Crystal  Functional  Density [g/cm³]  avg. NN distance rNN [Å]  Cell parameter a [Å]  c-axis length [Å]  Mean bond length between the Cu site and its 12 nearest neighbours [Å]  lab value
L11 CuPt  GGA-PBE  15.33  2.671  2.742  12.91  2.707  a = 2.7, c = 12.9 Å (L1_1 (rhombohedral, ordered)); CuPt (hongshiite, R-3m): density = 15.63 g/cm³